Calculated properties

Compound; Functional; Remark; Index of refraction at 633 nm
amorphous SiCN (atomic ratio Si:C:N = 54:15:31, ρ = 2.881 g/cm³); r²SCAN with HSE06's shift; "a learned potential made the glass; this method failed a lab check: refractive index"; 2.690